At the PBEsol level, monoclinic Al₃GaP₂Sb₂ (Cm, No. 8) shows a shear modulus (Hill average) of 36.68 GPa, a Young's modulus (Hill average) of 93.03 GPa, a Poisson's ratio (Hill average) of 0.268, a Vickers hardness (empirical estimate) of 5.539 GPa and a longitudinal speed of sound in a polycrystal of 5.450 km/s. According to r²SCAN, the (010) surface of In4AsSb3 (C2/m) (8.3 Å film) has a mean distance to the nearest neighbour of 2.838 Å, a distance between the film's outermost nuclei of 6.617 Å and a shortest distance between two atoms of 2.720 Å.